{"compound": "Pb₃Zn₂Se₂Te₃", "space_group": "R3m", "system": "on the lattice of Hg3Zn2Se2Te3", "method": "TM", "theoretical energy gap [eV]": 0.18}
{"compound": "Cr6PdPtN2", "space_group": "Fm-3m", "method": "revTPSS", "theoretical energy gap [eV]": 0.00}
{"compound": "GaAl₂As₃", "space_group": "P6₃mc", "method": "HSE06", "theoretical energy gap [eV]": 1.91}
{"compound": "Mn₃Co", "space_group": "P6₃/mmc", "method": "HSE06", "theoretical energy gap [eV]": 0.00}
{"compound": "Cd5Sn3Se8", "space_group": "R-3m", "system": "-3% biaxial strain in the (0001) plane", "method": "r²SCAN+SOC", "theoretical energy gap [eV]": 0.00}
{"compound": "MgHgZn₃Te₅", "space_group": "R3m", "method": "HSE06", "theoretical energy gap [eV]": 1.32}
{"compound": "Rh₅Ge₃", "space_group": "Cmmm", "method": "rev-vdW-DF2", "theoretical energy gap [eV]": 0.00, "observed": "Rh5Ge3 (Pbam): band gap = 0 eV (a metal, no gap)"}
{"compound": "CdHg₂Zn₂Se₅", "space_group": "Imm2", "method": "LDA", "theoretical energy gap [eV]": 0.00}
{"compound": "ZrTaMo₃", "space_group": "Fmm2", "method": "HSE06", "theoretical energy gap [eV]": 0.00}
{"compound": "AgFe₂IO₆", "space_group": "R3", "method": "vdW-DF2", "theoretical energy gap [eV]": 1.05}
{"compound": "Ti2Ru3PtAl2", "space_group": "P4/mmm", "method": "r2SCAN", "theoretical energy gap [eV]": 0.00}
{"compound": "Ba₃Zr₂PbO₉", "space_group": "P3̄m1", "system": "-1.5% biaxial strain in the (0001) plane", "method": "HSE06", "theoretical energy gap [eV]": 4.61}
{"compound": "V₅TaIr₂", "space_group": "P4̄m2", "method": "PBEsol", "theoretical energy gap [eV]": 0.00}
{"compound": "MnIr", "space_group": "Pmma", "method": "r2SCAN", "remark": "not the ground state; doubtful", "theoretical energy gap [eV]": 0.00}
{"compound": "Y₂ScPt₆Pd₃", "space_group": "C2/m", "system": "+1.5% biaxial strain in the (010) plane", "method": "HISS", "theoretical energy gap [eV]": 0.00}
{"compound": "LaBiO₄", "space_group": "C2/c", "method": "HSE06", "theoretical energy gap [eV]": 2.67}